Computed values

At the DFT-r2SCAN level, a (11-20) slab of Nb4CuGaC2 (P-6m2, no. 187) (4.7 Å film) (remark: doubtful: it includes the strain energy of another functional's geometry) shows a specific surface energy of 2.49 J m⁻².
According to DFT-r2SCAN, a neutral vacancy on the Pd sublattice (V_Pd) (12-fold site) in Pd5HgSe (P4/mmm, no. 123) (28-atom cell) has a mean radial displacement of the defect's first coordination shell (positive outward) of -0.020 Å and a largest host-atom relaxation distance of 0.088 Å.